Simulation summary

[GFN1-xTB (tight binding)] hexagonal ordered Si₀.₅Ge₀.₅ (#194): K0 = 103 GPa
[PBEsol] hexagonal-diamond Ge (#194): K0 = 66 GPa; vs expt.: Ge (Fd-3m): bulk modulus 77 GPa (298 K)
[PET-MAD-S 1.6 (machine-learned potential)] GeSi4C5 (I-4): K0 = 200 GPa
[GFN1-xTB (tight binding)] monoclinic InGaAlP₃ (indium gallium aluminum phosphide) (#8): K0 = 72 GPa
[PET-OMat-S (machine-learned potential)] tetragonal MnPtNi₆ intermetallic (#123): K0 = 183 GPa
[PET-OMAD-S+D3(BJ) (machine-learned potential)] MgHg3Sn2Se8 (C2): K0 = 38 GPa
[PET-OMAD-S (machine-learned potential)] trigonal ScGa₃Al₂N₆ (scandium gallium aluminum nitride) (#156): K0 = 177 GPa
[PBEsol] YGaAl2N4 (C2/m): K0 = 206 GPa
[PBE+D3(BJ)] WZ AlAs, at the lattice parameters of GaAs: K0 = 69 GPa; vs expt.: unstrained AlAs (zincblende, F-43m): bulk modulus 74 GPa
[PBE] Mg3Y2As4 (P-43m): K0 = 48 GPa
[PBE] rhombohedral ZrMoSi₂ (zirconium molybdenum silicide) (#166): K0 = 141 GPa
[PET-OMat-S (machine-learned potential)] trigonal PdAgAuIn intermetallic (#156): K0 = 88 GPa